Q: What does r²SCAN + defect scattering theory give for Al3Zr in Pm-3m (remark: not checked against measurements)?
A: The off-stoichiometry residual resistivity coefficient per at.% Al excess, for Al-rich material with V_Zr vacancies at low defect concentration is 13.7 μΩ-cm.

Q: What does r²SCAN + defect scattering theory give for Al₂La in #227 (remark: not checked against measurements; this defect holds the excess only below a site fraction of about 3e-05 at 400 °C)?
A: The off-stoichiometry residual resistivity coefficient per at.% Al excess, for Al-rich material with V_La vacancies at low defect concentration is 47.9 μΩ-cm.